With r2SCAN+rVV10//rev-vdW-DF2, we obtain for the cleavage of HCOOH* into HCOO* and H* on the (0001) face of ruthenium predosed with 1.9 chd per square nanometre (1.59 nm² cell, chd: 1,3-cyclohexadiene) (remark: the same calculation in rev-vdW-DF2 missed its lab check on clean surfaces' barriers; the clean surface's cell may differ in width) an energy of the transition state less that on the clean surface, both relative to the gas of -0.01 eV.